formula  space group  case  method  result
TiW2CrN4  P3m1, #156  -3.6% biaxial strain in the (0001) plane  optPBE-vdW  density of states within about 0.4 eV of the Fermi level 0.490 states/eV per atom
WV2MoSe8  Cm  -2.4% biaxial strain in the (100) plane, other dimensions held  r²SCAN+D3(BJ)  density of states within about 0.4 eV of the Fermi level 0.373 states/eV per atom; energy relative to the unstrained cell 17.11 meV/atom; mean in-plane stress, positive in tension -5.958 GPa
LaPtNi3Pd  Imma, #74  -  r2SCAN meta-GGA  density of states within about 0.4 eV of the Fermi level 0.976 states/eV per atom
V11Mn  Immm, #71  -  r²SCAN+rVV10  density of states within about 0.4 eV of the Fermi level 1.391 states/eV per atom
Y2Ni6AlTl3  C2/m, #12  +3% biaxial strain in the (100) plane  DFT (PBEsol)  density of states within about 0.4 eV of the Fermi level 0.854 states/eV per atom; energy relative to the unstrained cell 9.935 meV/atom; mean in-plane stress, positive in tension 2.949 GPa
MoWCoNi2Si4  C2, #5  -  r²SCAN+SOC  density of states within about 0.4 eV of the Fermi level 0.456 states/eV per atom
Cr2NiAg  P4/mmm, #123  on the lattice of Cr2NiCu  HSE06 hybrid DFT  density of states within about 0.4 eV of the Fermi level 0.659 states/eV per atom; largest spin moment on one atom 3.202 μB
Ti6C5S  C2/m, #12  -  optB86b-vdW  density of states within about 0.4 eV of the Fermi level 0.314 states/eV per atom